Simulation summary

Formula, System, Theory, Remark, Result
H interstitial in amorphous Ga-Zn-O (Ga:Zn = 1:5), "structure 6, 150 atoms per cell", DD-PBE0, "a learned potential made the glass; the activation energy is too high, to judge by measurements", "activation energy for long-range migration out of the deepest trap site, charge +1 1.45 eV"
"oxygen vacancy, low-density amorphous InGaZnO4, 5.53 g/cc", "structure 6, 168 atoms per cell", DD-PBE0, a learned potential made the glass; not checked against measurements, "activation energy for long-range migration out of the deepest trap site, charge +2 1.40 eV"
H interstitial in amorphous In-Ga-Zn-O (In:Ga:Zn = 1:1:2), "structure 5, 162 atoms per cell", HSE06, "a learned potential made the glass; the activation energy is too high, to judge by measurements", "activation energy for long-range migration out of the deepest trap site, charge +1 1.28 eV"
interstitial H in amorphous In-Zn oxide (In:Zn = 1:2), 156-atom sample no. 7, HISS, "a learned potential made the glass; the activation energy is too high, to judge by measurements; a lower path may be missing", "activation energy for long-range migration out of the deepest trap site, charge +1 1.36 eV"
H interstitial in amorphous In-Zn-O (In:Zn = 1:1), average over samples, HSE06 (relaxed in HSE06), "a learned potential made the glass; the activation energy is too high, to judge by measurements", "activation energy for long-range migration out of the deepest trap site, charge +1 1.25 eV"
"V_O defect in amorphous In-Ga oxide, In/Ga = 3/1", "structure 7, 180 atoms per cell", HSE06, a learned potential made the glass; not checked against measurements, "activation energy for long-range migration out of the deepest trap site, charge +2 1.51 eV"
an O vacancy in amorphous Ga2O3, 180-atom sample no. 3, HISS, a learned potential made the glass; not checked against measurements, "activation energy for long-range migration out of the deepest trap site, charge +2 1.73 eV"
an O vacancy in amorphous In-Ga-Zn oxide (In:Ga:Zn = 1:4:1), 174-atom sample no. 4, HSE06, a learned potential made the glass; not checked against measurements, "activation energy for long-range migration out of the deepest trap site, charge +2 1.12 eV"
interstitial H in amorphous In-Ga-Zn oxide (In:Ga:Zn = 1:1:4), 156-atom sample no. 6, r2SCAN, "a learned potential made the glass; the activation energy is too high, to judge by measurements", "activation energy for long-range migration out of the deepest trap site, charge +1 1.16 eV"
oxygen vacancy in amorphous In–Ga–Zn–O (In:Ga:Zn = 2:1:3), "structure 1, 162 atoms per cell", HISS, a learned potential made the glass; not checked against measurements; corrected for the glass's own relaxation, "activation energy for long-range migration out of the deepest trap site, charge +2 1.75 eV"
H interstitial in amorphous In-Ga-O (In:Ga = 1:5), "structure 6, 180 atoms per cell", HSE06 (relaxed in HSE06), "a learned potential made the glass; the activation energy is too high, to judge by measurements", "activation energy for long-range migration out of the deepest trap site, charge +1 1.63 eV"
"V_O defect in amorphous In-Zn oxide, In/Zn = 2/1", "structure 1, 168 atoms per cell", r2SCAN, a learned potential made the glass; not checked against measurements, "activation energy for long-range migration out of the deepest trap site, charge +2 0.85 eV"
an O vacancy in amorphous In-Ga-Zn oxide (In:Ga:Zn = 10:1:1), 177-atom sample no. 4, DD-PBE0, a learned potential made the glass; not checked against measurements; a lower path may be missing, "activation energy for long-range migration out of the deepest trap site, charge +2 1.23 eV"
interstitial H in amorphous In-Zn oxide (In:Zn = 5:1), 174-atom sample no. 1, HSE06 (relaxed in HSE06), "a learned potential made the glass; the activation energy is too high, to judge by measurements", "activation energy for long-range migration out of the deepest trap site, charge +1 1.16 eV"
"V_O defect in amorphous Ga-Zn oxide, Ga/Zn = 2/1", "structure 1, 168 atoms per cell", HSE06 (relaxed in HSE06), a learned potential made the glass; not checked against measurements, "activation energy for long-range migration out of the deepest trap site, charge +2 2.06 eV"
oxygen vacancy in amorphous In–Ga–Zn–O (In:Ga:Zn = 1:3:2), "structure 3, 168 atoms per cell", HISS, a learned potential made the glass; not checked against measurements, "activation energy for long-range migration out of the deepest trap site, charge +2 1.37 eV"
an O vacancy in amorphous In-Ga-Zn oxide (In:Ga:Zn = 3:2:1), 174-atom sample no. 8, HSE06 (relaxed in HSE06), a learned potential made the glass; not checked against measurements, "activation energy for long-range migration out of the deepest trap site, charge +2 1.34 eV"
H_i in amorphous In2O3, "structure 5, 180 atoms per cell", HSE06, "a learned potential made the glass; the activation energy is too high, to judge by measurements", "activation energy for long-range migration out of the deepest trap site, charge +1 1.39 eV"
interstitial H in amorphous Ga-Zn oxide (Ga:Zn = 1:2), 156-atom sample no. 1, HSE06, "a learned potential made the glass; the activation energy is too high, to judge by measurements", "activation energy for long-range migration out of the deepest trap site, charge +1 1.24 eV"
H interstitial in amorphous In-Ga-Zn-O (In:Ga:Zn = 1:3:6), "structure 1, 154 atoms per cell", HSE06, "a learned potential made the glass; the activation energy is too high, to judge by measurements", "activation energy for long-range migration out of the deepest trap site, charge +1 1.36 eV"
oxygen vacancy in amorphous In–Ga–Zn–O (In:Ga:Zn = 2:3:1), "structure 2, 174 atoms per cell", r2SCAN, a learned potential made the glass; not checked against measurements; corrected for the glass's own relaxation, "activation energy for long-range migration out of the deepest trap site, charge +2 1.77 eV"
H interstitial in amorphous Ga-Zn-O (Ga:Zn = 1:1), "structure 3, 162 atoms per cell", HSE06, "a learned potential made the glass; the activation energy is too high, to judge by measurements; the highest saddle's energy is only estimated", "activation energy for long-range migration out of the deepest trap site, charge +1 1.42 eV"
oxygen vacancy in amorphous In–Ga–Zn–O (In:Ga:Zn = 5:1:6), average over samples, HSE06, a learned potential made the glass; not checked against measurements, "activation energy for long-range migration out of the deepest trap site, charge +2 1.28 eV"
oxygen vacancy in amorphous In–Ga–Zn–O (In:Ga:Zn = 2:1:2), "structure 3, 161 atoms per cell", HSE06, a learned potential made the glass; not checked against measurements, "activation energy for long-range migration out of the deepest trap site, charge +2 1.35 eV"